Simulation summary

When C13H13N3O2 (space group P2_1, No. 4) is calculated with r2SCAN+rVV10, the elastic modulus c11 is 14.1 GPa, the elastic modulus c12 is 10.4 GPa, the elastic modulus c13 is 9.9 GPa, the elastic modulus c22 is 18.5 GPa, the elastic modulus c23 is 11.1 GPa and the elastic modulus c33 is 21.5 GPa.